Simulation summary

inverse trirutile Cr2WO6 (space group P42/mnm) by r2SCAN+rVV10 -> calculated bandgap 1.2 eV
GdPd2Si (space group Pnma, no. 62) by r2SCAN -> net magnetic moment μ 1.8 μ_B/atom
BiCrCs2F6 (space group I4/mmm, no. 139) by r2SCAN+U -> average volume per atom 21 Å3/atom
BCoMn (space group Amm2, no. 38) by r2SCAN -> maximum local magnetic moment 3.37 Bohr magnetons, μ0M 1.83 T, magnitude of the spin polarisation P at the Fermi energy 0.0 %, energy change from FM to the most stable non-FM ordering 21.4 meV per magnetic atom
MnNaSe4V2 (space group R-3m, no. 166) by r2SCAN -> ρ 5.12 g/cm3, energy relative to the most stable decomposition products 21 meV/atom, atomisation energy per atom 4.03 eV/atom, D(EF) 0.69 per eV per atom
Co3FeSe8 (space group P2/m), double counting: fixed, kelvin: 600 by PBEsol+DMFT at 600 K with a fixed double counting, paramagnetic -> DMFT spectral gap in the paramagnetic state 0.0 eV, DMFT mass enhancement 2.2, Sommerfeld parameter γ per f.u. in dynamical mean-field theory (DMFT) 53.8 mJ/(mol K²), maximum persistent local magnetic moment along one axis in the paramagnetic state (DMFT) 0.8 Bohr magnetons, maximum instantaneous local moment along a single axis (DMFT) 1.58 Bohr magnetons
NaSrP (space group F-43m) by r2SCAN+rVV10 -> ρ 2.72 g/cm3, energy relative to the most stable decomposition products 31 meV/atom, atomisation energy per atom 3.17 eV/atom
K2O5PdTe (space group P21/m, no. 11) by r2SCAN -> shear modulus G 20 GPa, E 52 GPa
Gd5NaS8 (space group I-4, no. 82) by PBE -> maximum local magnetic moment 6.89 Bohr magnetons, μ0M 0.27 T, energy change from FM to the most stable non-FM ordering -5.9 meV per magnetic atom
AsGdOZn (space group P4/nmm, no. 129) by r2SCAN -> net magnetic moment μ 0.0 μ_B/atom
C4N3Rh (space group Fmmm, no. 69) by r2SCAN+rVV10 -> average volume per atom 14 Å3/atom
La2Cu2In (space group P4/mbm) by PBE -> heat of formation -0.3 eV/atom